Calculated properties

alpha-quartz SiO2 (P3221), Sn on Si's site next to interstitial Na, charge +1, atom: Na with 6 O at 2.19 to 2.47 Å and 1 Si at 2.79 Å, part of the defect
functional: r2SCAN
net Bader charge on Na in the ground state: 0.87 e

OsAl (Pm-3m, #221), vacancy-mediated sodium diffusion, occupying the Os lattice site, associated with a missing Os atom
functional: r2SCAN
Bader charge on Na at the saddle point: 0.73 e
μ(Na) at the transition state: 0 μB
saddle-point relaxation volume: 8.7 Å^3
minimum Na-Al distance at the transition state: 2.66 angstrom
minimum Na-Os distance at the transition state: 2.96 angstrom

RhAl (rhodium aluminide) (Pm-3m, #221), sodium at the rhodium position (Na_Rh)
functional: r2SCAN
Bader charge on Na: 0.72 e
Na site moment, m(Na): 0 μB
defect relaxation volume: 6.2 Å^3
nearest Na–Al separation: 2.64 angstrom
nearest Na–Rh separation: 2.99 angstrom